DFT results

Zr4PdAg [Cmmm]
functional: MACE-MPA-0 (machine-learned potential)
E_f: -0.28 eV/atom

tetragonal Ti4FeS4 [I4/m]
functional: PET-OMat-S (machine-learned potential)
E_f: -1.22 eV/atom

tetragonal Hg2Zn2SeTe3 [P-4m2]
functional: BEEF-vdW
E_f: -0.28 eV/atom

rhombohedral CaIn2SnO6 [R3]
functional: MS-PBEl
remark: doubtful: it includes the strain energy of another functional's geometry
E_f: -1.84 eV/atom